Sr$_{3}$TiMo$_{2}$O$_{9}$ (C2) was studied in r2SCAN+U and PBEsol+U, where its single-crystal elastic constant C46 equals -19.3 GPa.
Within r2SCAN, Rb2PbO3 (Cmc21) is found to have a single-crystal elastic constant C11 of 70.1 GPa, a single-crystal elastic constant C12 of 33.0 GPa, a single-crystal elastic constant C13 of 13.5 GPa, a single-crystal elastic constant C22 of 61.8 GPa, a single-crystal elastic constant C23 of 31.5 GPa and a single-crystal elastic constant C33 of 109 GPa.